Calculated properties

r2SCAN ΔSCF gives an In atom (with a share of the trapped electrons; neighbours O at 2.08, 2.17, 2.27 and 2.54 Å; nearest metal Ga at 2.61 Å; 1.46 Å from the defect) at an O vacancy (charge 0; the missing O was bonded to 2 In and 1 Ga; nearest metals In at 1.5 Å, Ga at 1.9 Å, Zn at 3.0 Å, In at 3.1 Å and Ga at 3.4 Å) in a-InGaZnO4 (low density, 4.75 g/cc) (remark: not checked against measurements; a learned potential made the glass; includes a lasting rearrangement of the glass) a core-level In 3d binding-energy shift (relative to its element's mean in the defect-free film) of -0.28 eV.